First-principles data

formula & space group & system & theory & remark & result \\
\hline
GeS2 & P3121 & +1.5% biaxial strain in the (0001) plane & DFT-r2SCAN & - & elastic strain energy 2.063 meV atom⁻¹; mean in-plane normal stress in the tension-positive convention 0.912 GPa \\
orthorhombic VCuAuAgTe$_{4}$ & No. 16 & - & DFT-PBEsol & - & V/N 27.9 A^3/atom \\
Sc2HfIr2 & P-3m1 & - & DFT-PBEsol & - & V/N 19.3 A^3/atom \\
tetragonal Ag$_{2}$LaGeSi & No. 107 & - & r²SCAN-L & - & V/N 20.5 A^3/atom \\
rhombohedral CaSb$_{2}$HfO$_{6}$ & No. 146 & in the CaSb$_{2}$TiO$_{6}$ lattice & HSEsol & - & calculated minimum direct band gap 4.030 eV \\
orthorhombic BiCa$_{2}$Sb$_{2}$ & No. 71 & - & DFT-HSE06 & - & V/N 30.4 A^3/atom \\
tetragonal Sn$_{2}$HgZnAs$_{4}$ & No. 82 & - & DFT-HSE06 & - & enthalpy of formation -0.17 eV atom⁻¹ \\
monoclinic Nb$_{2}$GaAlO$_{8}$ & No. 8 & - & vdW-DF-cx+U & doubtful & m$_{h}$* (harmonic average over directions) 2.602 m₀ \\
hexagonal LiCsS & No. 194 & - & DFT-PBEsol & - & enthalpy of formation -1.16 eV atom⁻¹ \\
tetragonal Mg$_{2}$BaSb$_{2}$ & No. 139 & - & TPSSh & - & calculated band gap E$_{g}$ 0.83 eV \\
cubic PbZr$_{3}$O$_{8}$ & No. 215 & - & DFT-r2SCAN & - & V/N 11.5 A^3/atom \\
tetragonal AlGaN$_{2}$ & No. 122 & (001) plane strained biaxially by -0.75% & PET-OMat-S (machine-learned potential) & without LO-TO splitting & highest Γ-point phonon frequency 707 cm⁻¹ \\
trigonal InNaS$_{2}$ & No. 156 & - & WC & - & calculated minimum direct band gap 1.824 eV \\
orthorhombic Pt$_{2}$CuRu$_{3}$Zr$_{3}$Sc$_{3}$ & No. 44 & - & DFT-PBEsol & - & enthalpy of formation -0.70 eV atom⁻¹ \\
orthorhombic Ga$_{2}$Zn$_{2}$Ca & No. 69 & - & DFT-PBEsol & - & unit cell dimension a 5.763 Å; unit-cell edge length b 5.775 Å; c-axis lattice parameter 11.07 Å; crystal density 5.594 g/cm3; avg. NN distance r$_{NN}$ 2.619 Å; mean Ga–neighbor distance (8 nearest neighbors) 2.726 Å \\
hexagonal Al$_{3}$Ga$_{2}$CuY$_{3}$ & No. 189 & - & DFT-r2SCAN & - & phonon-limited basal-plane resistivity at 300 K 40.35 micro-ohm cm; phonon-induced electrical resistivity in the c direction at 300 K 54.34 micro-ohm cm; electron-phonon interaction constant lambda 0.448; 300 K electron mean free path 4.912 nm \\
tetragonal AgLi$_{5}$Sb$_{2}$O$_{8}$ & No. 81 & - & DFT-PBEsol & - & crystal density 4.537 g/cm3; avg. NN distance r$_{NN}$ 1.957 Å; unit cell dimension a 5.800 Å; c-axis lattice parameter 5.595 Å; mean Ag–neighbor distance (4 nearest neighbors) 2.324 Å; mean Li–neighbor distance (4 nearest neighbors) 2.070 Å \\
trigonal Ti$_{2}$HfBa$_{3}$O$_{9}$ & No. 164 & - & vdW-DF3-opt2 & - & m$_{h}$* (harmonic average over directions) 1.214 m₀ \\
tetragonal HgMgSi$_{2}$P$_{4}$ & No. 82 & - & DFT (LDA) & - & V/N 20.5 A^3/atom \\
orthorhombic AlIn$_{3}$As$_{4}$ & No. 38 & - & DFT-HSE06 & - & calculated band gap E$_{g}$ 0.88 eV \\
orthorhombic Ga$_{2}$In$_{2}$P$_{3}$Sb & No. 38 & - & DFT-HSE06 & without LO-TO splitting & highest Γ-point phonon frequency 339 cm⁻¹ \\
tetragonal Hf$_{2}$N$_{2}$O & No. 139 & - & DFT-PBEsol & - & relative permittivity ε$_{r}$ (electronic contribution, averaged over directions) 5.483; orientationally averaged refractive index in the long-wavelength limit 2.342; birefringence (n$_{e}$ − n$_{o}$) -0.444 \\
tetragonal Rb$_{2}$TeO$_{2}$F$_{4}$ & No. 87 & -0.8% uniaxial deformation along [001] & DFT-r2SCAN & - & ⟨ε$_{⊥}$⟩ 0.213 % \\
rhombohedral In$_{2}$Hf$_{2}$N & No. 166 & - & PET-OMAD-S (machine-learned potential) & - & V/N 18.2 A^3/atom \\